When Te at the C position (TeC) in 4H-CSi (4H, C(k) site, q = +2, defect concentration 1×10²⁰ cm⁻³, free-carrier scattering neglected) is calculated with r2SCAN + T-matrix and Boltzmann transport (remark: this method missed its lab check on dopants that give free carriers; the defect's scattering is probably a little low), the mean phonon-defect scattering rate τ⁻¹ at 2 THz from the force-constant perturbation V$_{K}$ alone is 0.095 ns⁻¹, the mean phonon-defect scattering rate τ⁻¹ at 3 THz from the force-constant perturbation V$_{K}$ alone is 0.55 ns⁻¹, the mean phonon-defect scattering rate τ⁻¹ at 4 THz from the force-constant perturbation V$_{K}$ alone is 2.2 ns⁻¹, the mean phonon-defect scattering rate τ⁻¹ at 6 THz from the force-constant perturbation V$_{K}$ alone is 95 ns⁻¹, the mean phonon-defect scattering rate τ⁻¹ at 8 THz from the force-constant perturbation V$_{K}$ alone is 130 ns⁻¹ and the mean phonon-defect scattering rate τ⁻¹ at 12 THz from the force-constant perturbation V$_{K}$ alone is 110 ns⁻¹.